| crystal | space group | system | functional | remark | γ_surf [J m-2] |
|---|---|---|---|---|---|
| (10-10)-oriented Nb4V2C3 surface | P31m | film thickness 9.1 Å | MACE-MPA-0 (machine-learned potential) | - | 2.76 |
| W2Mo8Cr | C2/m | (100) surface, 22.9 Å film | BEEF-vdW | doubtful: it includes the strain energy of another functional's geometry | 3.57 |
| (11-20)-oriented NaZrS2 surface | R-3m | film thickness 3.6 Å | TM | doubtful: it includes the strain energy of another functional's geometry | 0.85 |
| (100)-oriented Au2Ag surface | Cmcm | film thickness 10.2 Å | PET-OMAD-S (machine-learned potential) | - | 1.19 |
| (10-10)-oriented TiNb2C surface | P63/mmc | film thickness 8.0 Å | r²SCAN+SOC | doubtful: it includes the strain energy of another functional's geometry | 2.67 |
| (001)-oriented W2Cr surface | Cmcm | film thickness 6.5 Å | r2SCAN | - | 3.49 |
| Pd4SiP | I41/amd | (110) surface, 4.0 Å film | PBEsol | - | 1.21 |
| (110)-oriented RhPtCu4 surface | P4/mmm | film thickness 7.7 Å | r2SCAN | - | 1.94 |
| (100)-oriented V7Sn surface | I4/mmm | film thickness 6.4 Å | LDA | doubtful: it includes the strain energy of another functional's geometry | 2.54 |
| (001)-oriented V2WSi6 surface | C222 | film thickness 6.4 Å | PBEsol | - | 2.38 |
| (100)-oriented lithium zirconium oxide surface | Cmmm | film thickness 4.2 Å | PBEsol | - | 0.75 |
| La2PtPd2 | Immm | (001) surface, 4.0 Å film | MACE-MPA-0 (machine-learned potential) | - | 1.34 |